First-principles data

formula; case; functional; remark; result
hydrogen interstitial defect in amorphous In-Al-Zn oxide of metal composition In:Al:Zn = 3:1:2; mean over sites; HSE06 + transition-state theory with r2SCAN prefactors; "a learned potential made the glass; not checked against measurements; leaves out hops that are too fast for the theory, which lowers the mean"; "log10 of the lowest-barrier hop's rate per second (charge +1, the proton moves to another O, at 100 °C) 4.3; log10 of the lowest-barrier hop's rate per second (charge +1, the proton moves to another O, at 250 °C) 6.8; log10 of the lowest-barrier hop's rate per second (charge +1, the proton moves to another O, at 400 °C) 8.2"
O vacancy holding two H in amorphous In-Ga-Zn oxide (In:Ga:Zn = 1:3:6); mean over sites; DD-PBE0 + transition-state theory with r2SCAN prefactors; "a learned potential made the glass; not checked against measurements; a larger cell would probably lower r2SCAN's barrier at some sites"; "log10 of the lowest-barrier hop's rate per second (charge 0, from two H on metals to H2, at 100 °C) -3.3; log10 of the lowest-barrier hop's rate per second (charge 0, from two H on metals to H2, at 250 °C) 1.4; log10 of the lowest-barrier hop's rate per second (charge 0, from two H on metals to H2, at 400 °C) 4.1"
Cl-doped amorphous Ga-Zn-O (one Cl_O, Ga:Zn = 2:1); mean over sites; DD-PBE0 + transition-state theory with r2SCAN prefactors; "a learned potential made the glass; not checked against measurements; a lower hop is often missed; one hop doesn't show how mobile it is"; "log10 of the lowest-barrier hop's rate per second (charge +1, Cl moves to another place, at 100 °C) -11.0; log10 of the lowest-barrier hop's rate per second (charge +1, Cl moves to another place, at 250 °C) -4.1; log10 of the lowest-barrier hop's rate per second (charge +1, Cl moves to another place, at 400 °C) -0.3"
oxygen vacancy in 1:1:2 amorphous In-Ga-Zn oxide (In:Ga:Zn cation ratio); mean over sites; HSE06 + transition-state theory with r2SCAN prefactors; "a learned potential made the glass; not checked against measurements; leaves out hops that are too fast for the theory, which lowers the mean"; log10 of the lowest-barrier hop's rate per second (charge +2, the vacancy moves, at 400 °C) 8.0